Zn2SnO4 (P4122) with Ce at 1.5×10²¹ cm⁻³ on 6.25% of Zn sites, periodic array of neutral dopants, site beside 4 O, at the undoped r2SCAN lattice, site symmetry 2, no spin-orbit coupling
functional: LAK on r2SCAN geometries
remark: not checked against measurements
doping-induced shift of the lowest level of the split valence band edge (minority spin): -0.168 eV
spectral weight of the lowest sublevel of the split VB edge for minority spin: 18 %
shift of the second-lowest minority-spin VBM-derived level upon doping: -0.102 eV
host VBM character of the second-lowest VBM-derived minority-spin level: 17 %
doping shift of the third-lowest component of the split valence band edge, minority spin: -0.008 eV
spectral weight, third-lowest split VBM level, minority spin: 55 %

C substituting for Si at the Σ5 (210)[001] symmetric tilt grain boundary in fluorite NiSi2, substituting on the most open Si site, one solute atom per 1.30 nm²
functional: r2SCAN meta-GGA
remark: not checked against measurements
segregation energy from its most stable form, off the lattice sites beside an empty Si site, in bulk NiSi2 (negative if bound): -1.95 eV

amorphous SiO2 with a surface OH density of 4.1 nm⁻², etch step (*O)2SiF2 + ClF3(g) → (*O)SiF3 + *OClF2 (ClF3 breaking the Si-O back bond; once the site has reacted with 1 HF), at the Si that starts bonded to F at 1.57, F at 1.58, O at 1.60 and O at 1.61 Å, whose 1.61 Å bond breaks, 1.45 nm² cell
functional: rev-vdW-DF2//r2SCAN+rVV10
remark: r2SCAN+rVV10 missed its lab check on barriers; a higher saddle may lie on the way; a lower path may exist; one patch of a glass that a learned potential made; one site of one small amorphous model; the surface is metastable, as it has a lower form
energy barrier from the adsorbed reactants to the transition state: 0.64 eV
ΔE‡ measured from the separated reactants: -0.05 eV
reverse activation barrier: 0.65 eV
effective activation energy E_a,eff (greatest rise from any state to any later state): 0.64 eV

reaction N2H4* → 2 NH2* on Ru(10-15) precovered with 1.2 dmbd per nm², 1.69 nm² cell, dmbd: 2,3-dimethylbutadiene
functional: r2SCAN+rVV10//rev-vdW-DF2
remark: the same calculation in rev-vdW-DF2 missed its lab check on clean surfaces' barriers; any barrier to entering the layer is left out
transition-state energy referenced to the vapour-phase reactant: -1.51 eV

the aqueous cleavage of the Al-N bond of AlCl2(H2O)-NH2 (a cluster model of AlN) by HCl, 3 further explicit waters, etchant at 1 mol/L, its parts already together, a path on which the metal first binds the new group
functional: ωB97M-V/C-PCM//B3LYP-D4
remark: this method missed its lab check; the change with temperature is unreliable; the metal has fewer neighbors than in many solids, so may react far more easily than its film; the metal may hold too few waters; ωB97M-V's barriers on metals are below measured ones
per-bond log10 TST rate (rate in s⁻¹) for 1 M preassociated etchant at T = 80 °C: 0.5

H2O adsorbed on Ir(111) precovered with 1.9 (Cp) per nm², 1.61 nm² cell
functional: RPBE//rev-vdW-DF2
remark: the same calculation in rev-vdW-DF2 missed its lab check on clean surfaces; the layer rearranges into a lower form than its reference
E_ad (negative = bound): 0.06 eV

a shorted capacitor of polar (Pca21) ZrO2 (001) between Ti-ended TiN(111) electrodes, 8 cation planes thick, rock-salt TiN strained to fit the film, abrupt single-domain model, polarization counted from cubic fluorite, with 1/2 H added for each outermost cation at its top interface, at the bottom electrode
functional: LDA on r2SCAN+rVV10 geometries
remark: the same calculation in r2SCAN+rVV10 missed its lab check; a band edge is near the Fermi level in r2SCAN+rVV10, so carriers may spill into the film; electrons in the film probably pin an interface's barrier; includes any change in the interface's bonding
electron barrier with polarization pointing away from the electrode minus that with it pointing toward the electrode: 0.49 eV

clean a-HfO2, etch step *HfBr3 + HBr(g) → *HfBr3-Br + H (on 1 O), where Br is shared with Hf and Hf (HBr splitting its H-Br bond; once the site has reacted with 3 HBr), 1.19 nm² cell
functional: r2SCAN+rVV10
remark: one patch of a glass that a learned potential made; the saddle covers only a later part of the step; the saddle may be that of another motion
TS Bader partial charge on the reacting O atom: -1.25 e
TS Bader partial charge on the reacting Hf atom: 2.46 e
TS Bader partial charge on the reacting Br atom: -0.66 e
TS Bader partial charge on the reacting H atom: 0.62 e

Mo (molybdenum) in Im-3m, (100) cleavage with La replacing Mo atoms at the fracture plane, 2.52 La per nm² or 1 per 4 primitive cells of the plane, neutral cell, cut between atomic planes 1.58 Å apart
functional: r2SCAN meta-GGA
remark: r2SCAN probably overstates the clean faces' magnetism
maximum atomic moment m_max at a rigid cleavage opening of 2.2 Å: 0.86 μB
max. atomic magnetic moment (rigid cleavage, fully separated): 1.10 μB

an O vacancy near the interface of monoclinic ZrO2(001) on amorphous SiO2, 2.6 Å into the monoclinic ZrO2 from interface 2, at a site bonded to 4 Zr, Fermi level at the VBM of monoclinic ZrO2, against O2 molecules
functional: HSE06 hybrid DFT
remark: one site in one model; not checked against measurements
ΔH_f (q = +2): -1.63 eV
ΔH_f (q = +1): 2.16 eV
ΔH_f (q = 0): 6.12 eV

HfSiO4 in I41/amd, Si on Hf's site next to a vacancy of O, charge -1, spin 1/2, about C1 symmetry, nucleus: O with 1 Si at 1.61 Å and 1 Hf at 2.02 Å, 2.54 Å from the atom with the most spin
functional: r2SCAN on HSE06 geometries
remark: in a test radical the isotropic part was over 25% off the all-electron value
a_iso(¹⁷O): -25.2 MHz
anisotropic ¹⁷O hyperfine coupling constant b (A∥ = a + 2b): -5.41 MHz

amorphous oxide with a metal composition of In:Ga:Zn = 1:3:6, Zn atom (bonded to 4 O; 3.33 Å from the defect) at an O vacancy holding two H (charge 0; as two H on metals; the missing O was bonded to 1 Ga and 3 Zn; nearest metals Ga at 1.6 Å, Zn at 2.1 Å, Zn at 2.2 Å, Zn at 2.7 Å and Zn at 3.4 Å)
functional: HSE06 on r2SCAN geometries
remark: such values missed their lab check; a learned potential made the glass
C_Q(⁶⁷Zn): -19.7 MHz

4H-silicon carbide, Rh at an interstitial site, 4H polytype, charge -1, atom: C with 4 Si at 1.75 to 2.03 Å and 1 Rh at 2.07 Å, 2.1 Å from the defect
functional: PBEsol ΔSCF on r2SCAN geometries
remark: such values missed their lab check
carbon 1s core-electron binding energy minus its value at the same site in the defect-free lattice: -0.48 eV
C 1s core-level shift with respect to the site-averaged pristine bulk value: -0.45 eV

beta-silicon nitride, Ti dopant on a Si site paired with a C dopant on a Si site, net spin 1 μB at charge +1 and 0 μB at charge 0, in a metastable form at charge +1
functional: DD-r2SCAN
remark: from an extrapolated curve; such values missed their lab check
relaxation energy in charge state +1, from the equilibrium geometry of charge state 0: 0.79 eV
Huang–Rhys S of the final charge state +1 after a vertical transition at the geometry of charge state 0: 12

clean Re(0001), ordered monolayer of the amine C6H7N (R-NH2 → RNH2*, R = phenyl), 4.36 molecules per nm², 2 per cell
functional: rev-vdW-DF2
remark: not checked against measurements
substrate work function before coating: 5.28 eV

amorphous InGaZnO4 with 6.9 OH per nm², those unreacted O-H bonds that were held in place (4 per cell) around the step O-H* + O-SiH3* → (O)2SiH2* + H2 (earlier: SiH3(NiPr2) binds at O-H and loses NiPr2 as HNiPr2), 1.2 nm² cell
functional: finite-field PBEsol
remark: not checked against measurements; one small patch, and a learned potential made the glass; each bond is taken as a local mode
total integrated IR intensity of their stretching bands before the step (out-of-plane polarization): 57 km/mol

gaseous CoCl2(OMe2), name: dichloro(dimethyl ether)cobalt
functional: G0W0@ωB97X-D3(BJ)//ωB97X-D3(BJ)
remark: not checked against measurements
binding energy of occupied level 7 counted down from the HOMO, degenerate levels counted once: 11.2 eV
binding energy of occupied level 8 counted down from the HOMO, degenerate levels counted once: 11.4 eV
binding energy of occupied level 9 counted down from the HOMO, degenerate levels counted once: 11.7 eV
binding energy of occupied level 10 counted down from the HOMO, degenerate levels counted once: 11.8 eV
binding energy of occupied level 11 counted down from the HOMO, degenerate levels counted once: 11.9 eV
binding energy of occupied level 12 counted down from the HOMO, degenerate levels counted once: 12.1 eV

Ti(NMe2)4 adsorbed on bare θ-TaN(0001), ending in Ta, coverage 1.12 per nm², reacted: split into TiC8H23N4 (on Ta) and H (on Ta), 2 C-H bonds opened and 1 Ti-H bond formed
functional: vdW-DF2
remark: the same calculation in r2SCAN+rVV10 missed its lab check; the surface is metastable, as it has a lower form; other products may be lower
reactive adsorption energy from the gas (negative if exothermic): -3.66 eV

H-terminated Ge(001)-(2×1), reaction AsH3(g) + H* → AsH2* + H2(g) (exchange with a surface group; the two bonds swap partners) at a surface Sn atom next to Ge, 2.56 nm² cell
functional: RPBE//r2SCAN+rVV10
remark: not checked against measurements
adsorption energy of the reactant before it reacts (negative values mean binding): 0.18 eV
energy of reaction between isolated reactants and isolated products: -0.51 eV
reaction energy from separated reactants to adsorbed products, before desorption: -0.38 eV
energy cost of desorbing the gaseous product from the surface: -0.14 eV

monoclinic ZrO2 in P21/c, Al on Zr's site next to interstitial H, charge -1, spin 1/2, about C1 symmetry, nucleus: Zr with 7 O at 2.07 to 2.32 Å, 3.32 Å from the atom with the most spin
functional: r2SCAN on HSE06 geometries
remark: hardly checked against measurements for such a metal; this charge is never the stable one; much of the isotropic part may be the PAW potential's error; the isotropic part is numerically unsure by about 3 MHz; the orbital term is left out, and may be large; the isotropic part lacks core polarization; in a test radical the isotropic part was over 25% off the all-electron value
a_iso(⁹¹Zr): 14.6 MHz

cubic boron arsenide in F-43m, Ar at an interstitial site, in the growth that favours it most, with chemical potentials relative to the elements of 0 eV for Ar
functional: r2SCAN with HSE06 band edges
remark: a lower state may be missing; not checked against measurements
defect formation energy ΔH_D,q (q = +2, E_F = E_V): 10.72 eV
defect formation energy ΔH_D,q (q = +1, E_F = E_V): 10.58 eV

amorphous oxide with a metal composition of In:Ga:Zn = 2:1:3, Ga atom (bonded to 4 O at 1.84 to 1.88 Å), defect-free, quenched sample 6
functional: LAK on r2SCAN geometries
remark: such values missed their lab check; a learned potential made the glass
C_Q(⁷¹Ga): 8.6 MHz

InAlP2 (P-4m2) doped with tin to 3.4×10²⁰ cm⁻³ (3.12% of the indium sites), ordered alloy, periodic array of neutral dopants, at the undoped r2SCAN lattice, no spin-orbit coupling
functional: r2SCAN meta-GGA
remark: not checked against measurements
theoretical E_g (undoped host): 1.919 eV

B on Si's site with added H near the interface of pseudomorphic Si0.75Ge0.25 on Si(001), 0.7 Å into the Si from interface 1
functional: r2SCAN meta-GGA
remark: one site in one model; not checked against measurements
binding energy (positive if bound) relative to interstitial H 6.8 Å into the Si (Fermi level at the VBM of Si0.75Ge0.25): 0.87 eV
binding energy (positive if bound) relative to interstitial H 6.8 Å into the Si (Fermi level at mid-gap of Si0.75Ge0.25): 0.87 eV
binding energy (positive if bound) relative to interstitial H 6.8 Å into the Si (Fermi level at the CBM of Si0.75Ge0.25): 0.34 eV